Simulation summary

Q: What does DFT-PBEsol give for Hf₂Ti₂CrN₅ [No. 107]?
A: The density of states within about 0.2 eV of the Fermi level is 0.372 states/eV per atom, the spin polarisation near the Fermi level is -12.92 % and the largest spin moment on one atom is 2.324 μB.

Q: What does rev-vdW-DF2 give for Mo [Fm-3m]?
A: The density of states within about 0.2 eV of the Fermi level is 1.285 states/eV per atom and the mean Fermi velocity is 5.411 10⁵ m/s.